Calculations on MoI₃* dissociation to MoI₂* + I* at the (111) surface of molybdenum with r2SCAN+rVV10//rev-vdW-DF2 (remark: the same calculation in rev-vdW-DF2 missed its lab check) yield an intrinsic activation energy of the surface step, from the adsorbed reactant of 0.43 eV. Calculations on the reaction Ir(hfac)(CO)2* → Ir(CF3C(O)CC(CF3)O)(CO)2* + H* on Ir(211) (hfac: hexafluoroacetylacetonate) with RPBE//rev-vdW-DF2 yield an intrinsic activation energy of the surface step, from the adsorbed reactant of 1.69 eV and an apparent activation barrier, referenced to the gas-phase reactant of 0.05 eV. Calculations on the reaction Mo((CH3)3CNH2)((CH3)3CN)(NH2)* → Mo((CH3)3CN)(NH2)* + (CH3)3CNH2* on Mo/N-terminated β-Mo2N(001) with RPBE//rev-vdW-DF2 (remark: the saddle is mainly another motion than the bond's breaking) yield an intrinsic activation energy of the surface step, from the adsorbed reactant of 0.46 eV. Calculations on the reaction Ru(EtCp)(dmpd)* → Ru(dmpd)* + (EtCp)* on Ru(0001) precovered with 7.5 O per nm² (1.59 nm² cell, dmpd: 2,4-dimethylpentadienyl) with r2SCAN+rVV10//rev-vdW-DF2 (remark: the same calculation in rev-vdW-DF2 missed its lab check on clean surfaces' barriers; DFT didn't follow the whole path) yield an intrinsic activation energy of the surface step, from the adsorbed reactant of 1.57 eV. With r2SCAN+rVV10//rev-vdW-DF2, we obtain for the reaction Cu(CH3)* → Cu* + CH3* on Al-terminated θ-CuAl2(001) (remark: the same calculation in rev-vdW-DF2 missed its lab check; the saddle has no imaginary mode on a rigid slab) an intrinsic activation energy of the surface step, from the adsorbed reactant of 0.22 eV. Calculations on the reaction CH3N* → CH3* + N* on Ni(111) with optB88-vdW//rev-vdW-DF2 (remark: the same calculation in rev-vdW-DF2 missed its lab check) yield an intrinsic activation energy of the surface step, from the adsorbed reactant of 1.65 eV. With optB88-vdW//rev-vdW-DF2, we obtain for the reaction cyclo[CH(SiH2)CHCHCHCH]* → cyclo[CH(SiH)CHCHCHCH]* + H* on Ni/Si-terminated NiSi(010) (axes b < a < c) (remark: the same calculation in rev-vdW-DF2 missed its lab check) an intrinsic activation energy of the surface step, from the adsorbed reactant of 0.28 eV. Calculations on PH₂* → PH* + H* on the Si-terminated tetragonal MoSi₂(112) surface with optB88-vdW//rev-vdW-DF2 (remark: the same calculation in rev-vdW-DF2 missed its lab check) yield an intrinsic activation energy of the surface step, from the adsorbed reactant of 0.66 eV.